DFT results

When magnesium silver gallium telluride (Mg2AgGaTe4) (space group I-42m) (+4.5% uniaxial strain along [001]) is calculated with PBEsol, the average volume per atom is 31.9 Å³ per atom.
We ran WC on CaMg6Y (space group P-6m2) and found that its average DOS within approximately ±0.2 eV of the Fermi level is 0.783 states/eV per atom.
When intermetallic Sr2CuAg (space group P4/mmm) is calculated with HISS, the bulk modulus B0 is 25 GPa.
We ran r²SCAN on Ge5SSeTe3 (space group R3m) (remark: doubtful: two programs disagree under PBEsol) and found that its average volume per atom is 33.6 Å³ per atom.